antifluorite Li2Te (space group Fm-3m), temperature: 300, grain: 20 by HSE06 => lattice thermal conductivity in its best direction at 300 K by the Boltzmann equation in HSE06 8.77 W/(m K), mean lattice thermal conductivity with one isotope of each element at 300 K by the Boltzmann equation in HSE06 9.49 W/(m K), share of the heat-carrying phonons' scattering that is by four-phonon collisions at 300 K by the Boltzmann equation in HSE06 15.0 %, free path beyond which half of the heat is carried at 300 K by the Boltzmann equation in HSE06 36.6 nm, lattice thermal conductivity along a at 300 K by the Boltzmann equation in HSE06 8.77 W/(m K), lattice thermal conductivity along b at 300 K by the Boltzmann equation in HSE06 8.77 W/(m K)
Li₃TaO₄ (space group P2/c, no. 13) by HSE06 => lattice thermal conductivity in its best direction at 300 K by the Boltzmann equation in HSE06 3.09 W/(m K)
PtSiS (space group P2₁3, no. 198), temperature: 300 by HSE06 => lattice thermal conductivity in its best direction at 300 K by the Boltzmann equation in HSE06 47.19 W/(m K), mean lattice thermal conductivity with one isotope of each element at 300 K by the Boltzmann equation in HSE06 48.57 W/(m K), share of the heat-carrying phonons' scattering that is by four-phonon collisions at 300 K by the Boltzmann equation in HSE06 3.5 %, free path beyond which half of the heat is carried at 300 K by the Boltzmann equation in HSE06 261.7 nm, lattice thermal conductivity along a at 300 K by the Boltzmann equation in HSE06 47.19 W/(m K), lattice thermal conductivity along b at 300 K by the Boltzmann equation in HSE06 47.19 W/(m K)
CaAs2O6 (space group P-31m), temperature: 300 by HSE06 => lattice thermal conductivity in its best direction at 300 K by the Boltzmann equation in HSE06 23.18 W/(m K), mean lattice thermal conductivity with one isotope of each element at 300 K by the Boltzmann equation in HSE06 18.14 W/(m K), share of the heat-carrying phonons' scattering that is by four-phonon collisions at 300 K by the Boltzmann equation in HSE06 4.0 %, free path beyond which half of the heat is carried at 300 K by the Boltzmann equation in HSE06 39.1 nm, lattice thermal conductivity along a at 300 K by the Boltzmann equation in HSE06 23.18 W/(m K), lattice thermal conductivity along b at 300 K by the Boltzmann equation in HSE06 23.18 W/(m K)
orthorhombic LaScO₃, temperature: 300 by HSE06 => lattice thermal conductivity in its best direction at 300 K by the Boltzmann equation in HSE06 5.66 W/(m K), mean lattice thermal conductivity with one isotope of each element at 300 K by the Boltzmann equation in HSE06 5.19 W/(m K), share of the heat-carrying phonons' scattering that is by four-phonon collisions at 300 K by the Boltzmann equation in HSE06 8.0 %, free path beyond which half of the heat is carried at 300 K by the Boltzmann equation in HSE06 78.8 nm, lattice thermal conductivity along a at 300 K by the Boltzmann equation in HSE06 4.61 W/(m K), lattice thermal conductivity along b at 300 K by the Boltzmann equation in HSE06 5.28 W/(m K)
OII-HfO₂ by HSE06 => lattice thermal conductivity in its best direction at 300 K by the Boltzmann equation in HSE06 8.20 W/(m K)
Li₂O (space group P4₂/mnm, no. 136), temperature: 300, grain: 20 by HSE06 => lattice thermal conductivity in its best direction at 300 K by the Boltzmann equation in HSE06 29.71 W/(m K), mean lattice thermal conductivity with one isotope of each element at 300 K by the Boltzmann equation in HSE06 22.19 W/(m K), share of the heat-carrying phonons' scattering that is by four-phonon collisions at 300 K by the Boltzmann equation in HSE06 6.1 %, free path beyond which half of the heat is carried at 300 K by the Boltzmann equation in HSE06 13.6 nm, lattice thermal conductivity along a at 300 K by the Boltzmann equation in HSE06 17.17 W/(m K), lattice thermal conductivity along b at 300 K by the Boltzmann equation in HSE06 17.17 W/(m K)
LaZnAlP2O (space group R3m), temperature: 300 by HSE06 => lattice thermal conductivity in its best direction at 300 K by the Boltzmann equation in HSE06 11.47 W/(m K), mean lattice thermal conductivity with one isotope of each element at 300 K by the Boltzmann equation in HSE06 10.29 W/(m K), share of the heat-carrying phonons' scattering that is by four-phonon collisions at 300 K by the Boltzmann equation in HSE06 5.5 %, free path beyond which half of the heat is carried at 300 K by the Boltzmann equation in HSE06 111.0 nm, lattice thermal conductivity along a at 300 K by the Boltzmann equation in HSE06 11.47 W/(m K), lattice thermal conductivity along b at 300 K by the Boltzmann equation in HSE06 11.47 W/(m K)